Simulation summary

## near-interface oxygen vacancy in a-SiO₂/a-InGaZnO₄, structural model 2, 4.2 Å into the amorphous InGaZnO4 from interface 1, at a site bonded to 3 Ga
HISS results
remark: one site in one model; shallow levels aren't counted; includes a wider rearrangement of the stack; a lower structure may be missing
stable charge state at the a-InGaZnO₄ VBM: 2 e
charge state of lowest formation energy at the conduction band minimum of amorphous InGaZnO₄: 0.00 e

## Ga-site W with added F close to the a-Al₂O₃/a-InGaZnO₄ interface, 0.5 Å into the amorphous InGaZnO4 from interface 1
HISS results
remark: one site in one model; shallow levels aren't counted; includes a wider rearrangement of the stack
stable charge state at the a-InGaZnO₄ VBM: 2 e
charge state of lowest formation energy at the conduction band minimum of amorphous InGaZnO₄: 1 e